compound & symmetry & functional & result \\
\hline
MnH2I2 & #12 & r2SCAN+U+rVV10 shifted to the HSE06 gap & refractive index at 7° from [001] at a wavelength of 589 nm 1.94; index of refraction for b-polarized light (589 nm) 2.03; refractive index at 589 nm for light polarized almost perpendicular to the bc plane 2.05 \\
Ni6GeSi & P4/mmm & r²SCAN & mean Ni Bader volume 10.5 Å^3; mean Ge Bader volume 12.2 Å^3; mean Si Bader volume 10.7 Å^3 \\
IrMo2B2 & #127 & r²SCAN & 400–700 nm absorption cross section per volume of a sphere in water in the small-particle limit 7.8 μm²/μm³; 700–1350 nm absorption cross section per volume of a sphere in water in the small-particle limit 3.5 μm²/μm³ \\
RhSi2 & #64 & r²SCAN & principal EFG component Vzz at the Rh site -2.14 ×10²¹ V/m²; rhodium electric field gradient (EFG) asymmetry parameter 0.26 \\